First-principles data

## zincblende GaAs (F-43m, No. 216), point defect F_As, charge 0, atom: As with 4 Ga at 2.47 to 2.50 Å, 3.9 Å from the defect
HSE06 ΔSCF on r²SCAN geometries results
remark: such values missed their lab check; one k-point can split like atoms by about 0.3 eV
As 3d BE shift vs. pristine crystal: 0.11 eV